First-principles data

Q: What does DFT-PBEsol give for As-site Si (next to 4 In) in AlAs$_2$In$_5$P$_4$ in P3m1 (site fraction 1/8) (remark: doubtful)?
A: The substitutional energy is 1.34 eV.

Task: estimate the r2SCAN+D3(BJ)-ATM result for Zn-site In (site 1 of 2) in CdTe$_3$Zn$_2$ in P6$_3$mc (site fraction 1/12) (remark: doubtful: it includes the strain energy of another functional's geometry).
Answer: substitutional energy 1.08 eV

Task: estimate the DFT (LDA) result for Al-site Si in AlGa in R$\bar{3}$m (site fraction 1/16) (remark: doubtful: it includes the strain energy of another functional's geometry).
Answer: substitutional energy 0.57 eV

Task: estimate the PET-MAD-S 1.6 (machine-learned potential) result for F$_4$GaNa in Cmcm.
Answer: Hill shear modulus 36.04 GPa, VRH Young's modulus 91.39 GPa, maximum zone-centre vibrational frequency of the computational cell 623.6 cm^-1, Poisson's ratio (Hill) 0.268, polycrystalline longitudinal elastic wave velocity v$_l$ 5.600 km s⁻¹ and transverse sound velocity v$_t$ of the polycrystalline aggregate 3.153 km s⁻¹

Task: estimate the DFT-PBE result for Co$_2$PdPt in Pmmm.
Answer: lattice parameter along the a axis 2.679 Å, cell length b 3.732 Å, lattice parameter c 5.362 Å, mass density 12.99 g/cm³, average nearest-neighbor distance 2.651 Å and shortest interatomic distance 2.642 Å

Task: estimate the DFT-PBE result for the (001) surface of LuTaO4 in P2/c (10.5 Å film).
Answer: CBM depth below vacuum 2.96 eV

Task: estimate the DFT-PBEsol result for AsGa$_4$P$_2$Sb in I$\bar{4}$ (remark: doubtful).
Answer: average high-frequency dielectric constant 13.48 and directionally averaged long-wavelength refractive index 3.671

Task: estimate the PET-MAD-S 1.6 (machine-learned potential) result for Hf-site Nb in rock-salt HfN (site fraction 1/27).
Answer: substitutional energy 1.15 eV